DFT results

a 6-atom Ag cluster on bare Ge(100), with buckled dimers (p(2×2)), lowest form found, unreacted with the surface by r2SCAN+rVV10 (remark: this method missed its lab check; may include a change of the surface itself; an atom lies within the surface) -> energy to detach one atom as an isolated adatom 0.47 eV
W_4 cluster on the clean α-MoO$_{3}$(010) surface, best structure from the search, no reaction with the substrate by r2SCAN+rVV10 (remark: this method missed its lab check; an atom lies within the surface; may include a change of the surface itself; a larger cell may hold a lower, longer shape; rests on an intact structure that is metastable against reacting with the surface) -> energy to detach one atom as an isolated adatom -0.02 eV